According to r2SCAN, Na2MnGeS4 (I-4, tetragonal) has an electron DOS effective mass of 2.8 m₀, a conduction band effective density of states N_c at 300 K of 1.2e+20 cm⁻³, an energy offset of the next same-spin conduction band of 0.43 eV, an effective hole mass of 7.1 m₀, a density of states effective mass of holes of 7.3 m₀ and an effective density of states at the valence band edge at 300 K of 5e+20 cm⁻³.

According to r2SCAN+U, CdV2(P2O7)2 (P-1) has an electron DOS effective mass of 14 m₀, a conduction band effective density of states N_c at 300 K of 1.3e+21 cm⁻³, an energy offset of the next same-spin conduction band of 0.30 eV, an energy offset to the CBM of the other spin channel of 1.06 eV, an effective hole mass of 5.5 m₀ and a density of states effective mass of holes of 2.8 m₀.

At the r2SCAN level, Ba3NF3 (P21/m) shows an electron DOS effective mass of 1.4 m₀, a conduction band effective density of states N_c at 300 K of 4.3e+19 cm⁻³, an energy separation to the next conduction band of 0.04 eV, an effective hole mass of 4.5 m₀, a density of states effective mass of holes of 8.2 m₀ and an effective density of states at the valence band edge at 300 K of 5.9e+20 cm⁻³.

According to r2SCAN, Cs2SbF5 (Cmcm, orthorhombic) has an electron DOS effective mass of 2.3 m₀, a conduction band effective density of states N_c at 300 K of 8.8e+19 cm⁻³, an energy separation to the next conduction band of 0.13 eV, an effective hole mass of 16 m₀, a density of states effective mass of holes of 11 m₀ and an effective density of states at the valence band edge at 300 K of 9.1e+20 cm⁻³.